DFT results

At the ωB97X-D3(BJ) level, the Ti(CH3O)2I2···CH3OH precursor complex on the gas-phase protolysis pathway to Ti(CH3O)3I + HI (calculated as a singlet) shows a separation of the hydrogen and iodine atoms between which the reaction forms a bond of 2.73 Å and a H-I Mayer bond order (bond formed by the reaction) of 0.04.
According to ωB97X-D3(BJ), the reactant complex of the gas-phase protolysis MoI4 + (CH3)3CNH2 → Mo((CH3)3CNH)I3 + HI (triplet) has a separation of the hydrogen and iodine atoms between which the reaction forms a bond of 2.80 Å and a H-I Mayer bond order (bond formed by the reaction) of 0.02.